{"formula": "WC-type MoP", "case": "-2% equibiaxial strain in (112̄0)", "xc": "PBEsol", "frequency of the lowest Γ-point optical mode (negative values denote imaginary frequencies) [cm^-1]": 426.3, "electron-phonon coupling constant λ": 0.264, "average distance an electron travels between collisions at room temperature [nm]": 11.46}
{"formula": "orthorhombic Al₂PtIr", "sg": "Cmme", "xc": "PET-OMAD-S (machine-learned potential)", "remark": "without LO-TO splitting", "highest phonon wavenumber at q = 0 (without LO–TO splitting) [cm^-1]": 423}
{"formula": "orthorhombic ordered Sn₀.₄Si₀.₆", "sg": "Imm2", "case": "at a pressure of 1.5 GPa", "xc": "HSE06", "volume per atom [A^3/atom]": 25.0}
{"formula": "rhombohedral IrRbS₂", "sg": "R3̄m", "xc": "WC", "electron band mass [m_e]": 0.36}